First-principles data

* MgHg2Te3 (Cc), (010) surface, 13.7 Å film: r2SCAN+D3(BJ) EA 4.1 eV
* ordered Rb0.8K0.2F(110) surface (I4/m, no. 87), 12.4 Å thick film: DFT-HSE06 EA 0.6 eV
* CsRhSe2 (P-3m1), (11-20) surface, 9.7 Å film: DFT-HSE06 EA 2.4 eV
* MgAg2GeTe4 (I-42m), (100) surface, 15.8 Å film: WC EA 5.1 eV
* FeBi2HfO6(010) surface (P21/c, no. 14), 6.0 Å thick film: AM05 EA 3.4 eV
* NaLiZnTe2(11-20) surface (P3m1, no. 156), 8.8 Å thick film: DFT-HSE06 EA 2.8 eV
* KMnF4(010) surface (P21/c, no. 14), 3.8 Å thick film: DFT-PBEsol EA 4.9 eV
* BaNiSi(001) surface (Cmce, no. 64), 3.8 Å thick film: DFT-PBEsol EA 3.9 eV
* V2Se3 (Cm), (010) surface, 10.3 Å film: DFT-r2SCAN (remark: doubtful) EA 5.1 eV
* ordered Si0.5Ge0.5(010) surface (Cm, no. 8), H-terminated 7.9 Å slab: DFT (LDA) EA 3.6 eV
* BeZnTe2(010) surface (Pmc21, no. 26), 14.3 Å thick film: DFT-PBEsol EA 3.3 eV
* HgSnS(11-20) surface (P3m1, no. 156), 7.9 Å thick film: DFT-HSE06 EA 3.5 eV
* BaLaNO (R3m), (11-20) surface, 11.3 Å film: HISS EA 0.9 eV
* WMo4S4Se6, free-standing 2D crystal: DFT-HSE06 (remark: doubtful) EA 4.1 eV
* scheelite-type CaMoO4 (I41/a), (101) surface, 14.2 Å film: vdW-DF2 EA 2.9 eV
* Cd5STe4 (I-4m2), (100) surface, 9.0 Å film: HLE16 EA 4.6 eV